Computed values

- In2GaN3 (space group Cmc21), carriers: electrons: PBEsol, with the gap widened to HSE06's high-frequency dielectric constant with the band gap corrected to the HSE06 value 6.5, ε$_{static}$ (E$_{g}$ widened to the HSE06 value) 11.9